DFT results

At the DFT-r2SCAN level, an In atom (bonded to 6 O; 3.92 Å from the defect) at an O vacancy holding two H (charge 0; as two H on metals; the missing O was bonded to 1 Ga and 2 Zn; nearest metals Zn at 1.5 Å, Zn at 2.7 Å, Zn at 2.8 Å, Zn at 3.5 Å and Ga at 3.5 Å) in InGaZnO₄ (amorphous) (remark: such values missed their lab check, which had only other elements; a learned potential made the glass; the structure isn't a minimum in HSE06; includes a lasting rearrangement of the glass) shows a quadrupole coupling C_Q of ¹¹⁵In of 264 MHz and a field-gradient asymmetry η of 0.54.
According to optB88-vdW//rev-vdW-DF2, the reaction CH3N* → CH2N* + H* on N/Ti-terminated TiN(100) (remark: the same calculation in rev-vdW-DF2 missed its lab check) has an activation barrier from the adsorbed reactant of 1.00 eV.
According to rev-vdW-DF2, the band of the C-H stretch of CH bonded to two C (5 modes per cell) at the reacting site after the step OH* + aniline → NHPh* + H2O on hydroxylated (1̄11) surface of monoclinic HfO₂ with 2.3 terminal OH/nm² and 2.3 bridging OH/nm² (lateral cell size 1.3 nm²) (remark: such values missed their lab check in r2SCAN+rVV10; the product may have lower forms) has a harmonic wavenumber (intensity-weighted mean) of 3072 cm-1.
According to HSE06-D3(BJ)//r2SCAN+rVV10, the reaction Si-H* + HfCp2Me2 → Si-Hf(C5H5)2Me* + CH4 (HfCp2Me2 = bis(cyclopentadienyl)dimethylhafnium) on Si(100)-(2×1):H with one H per dimer atom (lateral cell area: 1.18 nm²) (remark: r2SCAN+rVV10 missed its lab check on barriers) has an activation barrier (from the adsorbed state) of 0.87 eV and a transition-state energy (relative to the separated reactants) of 0.18 eV.
At the optB88-vdW//rev-vdW-DF2 level, the reaction Ta(N(CH3)2)4(NH2)* → Ta(HN(CH3)2)(N(CH3)2)3(NH)* on N-terminated ε-TaN(10-11) (remark: this method puts whole depositions too far uphill) shows a reaction energy (each species adsorbed separately) of -0.48 eV.
According to PBEsol ΔSCF on r2SCAN+rVV10 geometries, a surface Cu atom (bonded to 9 Cu, and to C of the adsorbate; 0.1 Å above the adsorbate-free surface's top heavy atom; one of 3 alike) beside reacted Fe(CO)5 (split into C4FeO4 (on Cu) and CO (on Cu)) on bare Cu(111) surface (surface coverage 1.14 nm⁻²) (remark: its lab check passed, but had no case like this; other products may be lower) has a core-level Cu 2p3/2 binding energy (from the Fermi level, calibrated to one measured line) of 933.01 eV and a core-level Cu 2p3/2 binding-energy shift (relative to the substrate's own line) of 0.20 eV.
At the DFT (LDA) level, the perovskite compound SrTiO₃ ((111) film clamped to the lattice of BaSnO3, space group Cc, pseudocubic axes a ≤ b ≤ c, single domain at 0 K and fixed strain) (remark: the same calculation in r2SCAN+rVV10 missed its lab check; the cell is polar, so this may be a frozen ferroelectric's response; omits the quantum motion that keeps real SrTiO3 non-polar) shows a lowest principal static permittivity of 29.1, a middle principal static permittivity of 38.3 and a highest principal static permittivity of 86.2.
According to ωB97M-V//r2SCAN+rVV10, the reaction Hf-N-H* + SiH2Cl2 → Hf-N-SiH2Cl* + HCl (next cycle's ligand exchange; following N-H* + HfCl4 → N-HfCl3* + HCl and then N-HfCl3* + NH3 → N-HfCl2(NH2)* + HCl and then N-HfCl2(NH2)* + NH3 → N-HfCl(NH2)2* + HCl and then N-HfCl(NH2)2* + NH3 → N-Hf(NH2)3* + HCl; the grafted Hf is bonded to one N and two NH2 of the surface) on NH₂/NH-terminated β-Si₃N₄(0001) (6.0 NH₂ nm⁻², 6.0 NH nm⁻²) (1.50 nm² slab cell) (remark: r2SCAN+rVV10 missed its lab check on barriers; a barrierless path may exist; other bonds change too; the saddle covers only part of the step) has an activation barrier (from the adsorbed state) of 0.78 eV, a transition-state energy (relative to the separated reactants) of -1.04 eV, a reverse barrier (from the adsorbed products) of 0.12 eV and an overall barrier (largest rise from any state to a later one, desorption included) of 1.56 eV.
At the r2SCAN+rVV10 level, the reaction SiH3Cl → SiH3* + Cl* on amorphous Al2O3 with 7.2 OH per nm² (1.11 nm² cell) (remark: one patch of a glass that a learned potential made; the slab has a lower form) shows a Si-O distance at the transition state (a bond that the reaction forms) of 1.92 Å, a Cl-Al distance at the transition state (a bond that the reaction forms) of 2.86 Å, a Si-Cl distance at the transition state (a bond that the reaction breaks) of 2.28 Å and a lower bound on the transition state's imaginary frequency of 229 cm-1.
At the DFT-r2SCAN level, an O atom (bonded to 4 In; 2.10 Å from the defect) at an O vacancy (charge +2; the missing O was bonded to 3 In and 1 Zn; nearest metals Zn at 1.9 Å, In at 1.9 Å, In at 2.6 Å, In at 2.9 Å and In at 3.0 Å) in amorphous phase of In-Ga-Zn-O with 3:1:2 cation stoichiometry (remark: such values missed their lab check; a learned potential made the glass) shows a quadrupole coupling C_Q of ¹⁷O of 3.02 MHz and a field-gradient asymmetry η of 0.75.
At the r2SCAN+rVV10 level, Co-doped polar orthorhombic HfO₂ (Pca2₁) with Co on 3.12% of cation sites and charge-compensating vacancies on 1.56% of O sites (fully relaxed at zero stress, one Hf₃₁CoO₆₃ special quasirandom structure, uniform switching path that exchanges the polar and spacer layers) (remark: this method missed its lab check; another path to the same state is lower; real films switch at far lower fields) shows an intrinsic coercive field from the path's steepest slope (forward) of 18.4 MV/cm and an intrinsic coercive field from the path's steepest slope (backward) of 15.8 MV/cm.
At the rev-vdW-DF2 level, free-standing 2H-MoS₂ monolayer with Mo at the S site (remark: not checked against measurements) shows a formation energy when neutral (from bcc Mo and α-S) of 5.35 eV, a formation energy when neutral (Mo-rich) of 4.02 eV and a formation energy when neutral (S-rich) of 8.03 eV.
According to rev-vdW-DF2, an ordered monolayer of the thiol C18H38S (R-SH → RS* + ½ H2, R = octadecyl) on bare Mo(110) (4.09 molecules per nm², 2 per cell) (remark: not checked against measurements) has a reaction energy per molecule (from the uncoated surface and the gas, negative if favourable) of -3.95 eV, a reaction energy per area (from the uncoated surface and the gas, negative if favourable) of -16.1 eV/nm² and a work function of the uncoated surface of 4.83 eV.
At the PBEsol ΔSCF on r2SCAN+rVV10 geometries level, a C atom (in C8H21HfN2; bonded to 2 H, N and C; C-N 1.45 Å, C-C 1.53 Å) of the adsorbed product of the step O-Hf(NEt2)3* → O-HfH(NEt2)2* + EtN=CHMe (earlier: Hf(NEt2)4 binds at O-H and loses NEt2 as HNEt2) on (101) face of alpha-cristobalite SiO₂ carrying 4.9 hydroxyls per square nanometre as single silanols (surface coverage 0.61 nm⁻²) (remark: not checked against measurements; the product may have lower forms) shows a core-level C 1s binding-energy shift (relative to C bonded to 2 H, N and C in gaseous Hf(NEt2)4) of 0.59 eV.
According to PBEsol ΔSCF on HSE06 geometries, a Ga atom (bonded to 5 O at 1.89 to 2.18 Å; 4.7 Å into the amorphous InGaZnO4 from the interface) in a stack of all-amorphous HfO₂-on-InGaZnO₄ stack (remark: atoms' shifts narrowly missed their lab check; one small model of the interface) has a core-level Ga 2p binding-energy shift (relative to the mean line inside the amorphous InGaZnO4) of 0.06 eV, an initial-state part of the Ga 2p shift (relative to the mean line inside the amorphous InGaZnO4) of 0.07 eV and a final-state (screening) part of the Ga 2p shift (relative to the mean line inside the amorphous InGaZnO4) of -0.01 eV.
According to LAK + Boltzmann transport with a constant mean free path, Ni₂Lu Laves phase [Fd3̄m] (r2SCAN-relaxed structure) (remark: the same calculation in r2SCAN missed its lab check) has an ordinary weak-field Hall coefficient at 295 K (negative if electron-like) of 1.79 ×10⁻¹⁰ m³/C.